First-principles data

[WCl2(OH)3(H2O)]⁻(aq), octahedrally coordinated, triplet spin state; ωB97M-V/SMD//B3LYP-D4 with no outer waters; WBI_min(W–Cl): 0.52; largest Wiberg index of any bond between tungsten and chlorine: 0.55; WBI_min(W–OH): 0.72; greatest Wiberg bond index from W to a hydroxido ligand: 0.84; WBI(W–OH₂): 0.25